Simulation summary

S/RuAl(110) with 16.0 S atoms nm⁻² adsorbed on the originally clean surface, surface unit cell of 1.00 nm² by r2SCAN+rVV10 (remark: a rebuilt layer, which a real surface needn't reach; from a provisional projection; r2SCAN+rVV10's magnetism here may be an artefact) => average Al-Ru back-bond ICOHP before surface modification (bonds that stay intact, surface Al that receives 1 added S) -1.80 eV, ⟨ICOHP⟩ of intact Al–Ru backbonds, after modification, surface Al with 1 added S -1.79 eV